Within GGA-PBEsol, Tl2ZnGeSe4 in I-42m (remark: doubtful: the gap is so narrow that the bands may be inverted) is found to have a mh* (harmonic average over directions) of 0.485 m₀.